## ZnAlBS4 (space group I-4)
r2SCAN meta-GGA results
ordinary refractive index: 2.267
refractive index for polarisation parallel to the c-axis: 2.274

## tetragonal ordered Mg0.5Cd0.5Te (space group P-4m2)
r2SCAN meta-GGA results
ordinary refractive index: 2.464
refractive index for polarisation parallel to the c-axis: 2.448